When Ag interface diffusion at the Cu(111) ∥ β-Si3N4(0001) CSL interface (lattices matched 9:1 by surface cells, in-plane rotation 0°, Si3N4 lattice strained to fit by -0.3% and -0.3%) is calculated with GGA-PBEsol (remark: the same calculation in r2SCAN missed its lab check; an idealized interface; may depend on the cell's width), the activation energy in the easiest direction minus the bulk's is -0.23 eV and the activation energy in the easiest direction minus the bulk's, plus the segregation energy is -0.50 eV.